compound; symmetry; system; theory; remark; result; lab value
tetragonal LaYIn₆; P4/mmm; -; vdW-DF3-opt2; -; density of states N(E) averaged over approximately EF ± 0.4 eV 0.479 states/eV per atom; -
Cs6Ag3AuI2; C2; -; PBEsol; -; cell volume per atom 52 A^3/atom; -
MgRh3In2; P-3m1; -; PBEsol; -; lowest optical phonon frequency at Γ (imaginary shown as negative) 116.4 cm⁻¹; -
orthorhombic Mo₂Rh₅Co; Amm2; neutral missing molybdenum atom (site 2 of 2), vs. pure elements, 32 atoms/cell; r²SCAN; -; formation enthalpy 2.6 eV; -
monoclinic AgSbS₂ (001); P2/c; thickness t = 16.2 Å; HSEsol; -; theoretical E_gap 1.4 eV; bulk AgSbS2 (phase not stated): band gap = 1.73 eV
rhombohedral Ba₃W₂O₉; R3̄c; cerium-on-tungsten substitution, site fraction 1/4; PBEsol; -; "net spin magnetization integrated over the cell 2 μB; largest single-site spin moment (m_max) 0.355 μB"; -
monoclinic SbSeCl; P2₁/m; two-dimensional crystal, 1 layer thick; HSE06+D3(BJ); -; electron affinity 4.7 eV; -
monoclinic Sr₃CaRh₈; Cm; neutral missing rhodium atom (site 2 of 4), 36-atom supercell; HSE12s; doubtful: the average over energy may be far from the value at the Fermi level itself, and can even change the other way; density of states N(E) averaged over approximately EF ± 0.4 eV 0.537 states/eV per atom; -
InGaPSb; P3m1; (11-20) surface, 8.4 Å film; r2SCAN+D3(BJ); -; electron affinity 3.8 eV; -
In2AlAsSb2; I-4m2; (100) surface, 4.4 Å film; HSE06; -; electron affinity 3.7 eV; -
tetragonal NaBH₄; P4₂/nmc; zinc-on-boron substitution, site fraction 1/8; HLE16; -; "net spin magnetization integrated over the cell 0.999 μB; largest single-site spin moment (m_max) 0.135 μB"; -
IrRhNi₂Al₄; -; (112̄0) slab, around 8 Å thick, {110} surface in the parent cubic setting, substitutional Ga on the outermost Al sites; r²SCAN; -; work function Φ 4.9 eV; -
orthorhombic TaRh (100); Pmma; thickness t = 20.4 Å; PBEsol+SOC; -; surface energy per unit area 2.5 J m⁻²; -
tetragonal Rb₂HgSnTe₄; I4̄2m; -; HSE06; -; "theoretical widest band gap in the vicinity of the Fermi level 1.439 eV; theoretical HOMO-LUMO gap 1.439 eV"; -
triclinic Hf₃Zr₄CN₆; P1; neutral missing zirconium atom (site 2 of 4), 28-atom supercell; HSE06; -; density of states N(E) averaged over approximately EF ± 0.4 eV 0.215 states/eV per atom; -
orthorhombic Cd₂SnO₄; -; chromium-on-tin substitution, site fraction 1/4; r2SCAN+rVV10; -; "net spin magnetization integrated over the cell 2 μB; largest single-site spin moment (m_max) 1.834 μB"; -